Calculated properties

compound, symmetry, theory, remark, E_f [eV per atom]
In7As3Sb4, "R3m, no. 160", PET-OMat-S (machine-learned potential), -, -0.1
InSn2Sb, "I-42d, no. 122", DFT (r2SCAN), -, 0.0
Ag4Cu5, "P3m1, no. 156", DFT (r2SCAN), -, 0.1
BaPt, "P6_3/mmc, no. 194", optB86b-vdW, doubtful: it includes the strain energy of another functional's geometry, -0.8
Li4BaBiSb, P2/m, DFT-LDA, doubtful: it includes the strain energy of another functional's geometry, -0.8
Ti4Mn4Co4Sn3Ge, "P-43m, no. 215", hybrid DFT (HSE06), -, 0.1
ScInAl4N6, "Cm, no. 8", PET-OMAD-S (machine-learned potential), -, -1.2
6H-BaFeO3, -, optPBE-vdW, -, -2.2
ordered NiTe0.5Se1.5, "R-3m, no. 166", optPBE-vdW, -, -0.2
PtTeCl2, P-1, rVV10, -, -0.6
Ti3MoRu2, "P4/mmm, no. 123", BEEF-vdW, doubtful: it includes the strain energy of another functional's geometry, -0.5
K3Sb2, "C2/c, no. 15", DFT (PBEsol), -, -0.4
Bi2Sb2Te3, "R-3m, no. 166", PET-OMat-S+D3(BJ) (machine-learned potential), -, -0.1
Ba5Zn6, "P-6m2, no. 187", r²SCAN+D4, doubtful: it includes the strain energy of another functional's geometry, -0.1
Cs2InCrI5Cl, "I4mm, no. 107", DFT-LDA, not the ground state; doubtful: it includes the strain energy of another functional's geometry, -1.3
CsVCl6, C2/m, r²SCAN+SOC, doubtful: it includes the strain energy of another functional's geometry, -1.5
Zr4Ti2NbBi, "Amm2, no. 38", r²SCAN+SOC, -, 0.0
MgSnGeO3, "Cm, no. 8", DFT (r2SCAN), -, -1.7
Li4BaAs2, "R-3m, no. 166", DFT (PBEsol), -, -0.9
ErCo2Si2, I4/mmm, TM, doubtful: it includes the strain energy of another functional's geometry, -0.8
Mn2Fe3Pt2Ni3, "P4mm, no. 99", r²SCAN+rVV10, not the ground state; doubtful: it includes the strain energy of another functional's geometry, -0.2
Ni2Se3, "R-3c, no. 167", DFT (PBEsol), -, -0.3
MgCd2Y3Au2Ag, "Amm2, no. 38", rMS-RPBEl, -, -0.7
CdZn3Se2Te2, "P3m1, no. 156", DFT-LDA, doubtful: it includes the strain energy of another functional's geometry, -0.5